Computed values

According to r2SCAN+rVV10//rev-vdW-DF2, H loss from adsorbed HCOOH to give HCOO* and H* on Mo(321) after preadsorption of 2.4 C5H5 per nm² (lateral cell area: 1.67 nm²) (remark: not checked against measurements; the layer has a lower arrangement that the search missed) has a reaction energy for separately adsorbed reactants and products of -1.43 eV.